Calculated properties

Compound & Space group & Theory & Result \\
\hline
Bi1 Co1 Mg1 O5 & P2_1/c, #14 & r2SCAN+U & electron effective mass 0.76 electron masses \\
SrPtZn2 & Cmcm & DFT-r2SCAN & permittivity at 633 nm (ε1) -12; permittivity at 633 nm (ε2) 16 \\